Simulation summary

According to HSE06 on r2SCAN geometries, 3C-SiC:Sb (F-43m, 1.56% of C sites, [Sb] = 7.6×10²⁰ cm⁻³) (periodic dopants in charge state q = 0, undoped lattice parameters from r2SCAN, w/o SOC) (remark: not checked against measurements; the valence band edge is ill-defined) has a mean energy of the Sb p level in the valence band (above the valence band edge) of -0.45 eV, a bottom of the Sb p level in the valence band (above the valence band edge) of -0.48 eV, a top of the Sb p level in the valence band (above the valence band edge) of -0.42 eV, a filling of the Sb p level in the valence band of 100 % and a share on Sb of the Sb p level in the valence band of 37 %.
At the r2SCAN level, 3C-SiC (F-43m) containing 1.5×10²¹ cm⁻³ of substitutional Sb_C (3.12% of the C sublattice) (periodic dopants in charge state q = 0, undoped lattice parameters from r2SCAN, w/o SOC) (remark: not checked against measurements) shows a mean energy of the Sb p level in the valence band (above the valence band edge) of -0.36 eV, a bottom of the Sb p level in the valence band (above the valence band edge) of -0.80 eV, a top of the Sb p level in the valence band (above the valence band edge) of -0.03 eV, a filling of the Sb p level in the valence band of 100 % and a share on Sb of the Sb p level in the valence band of 30 %.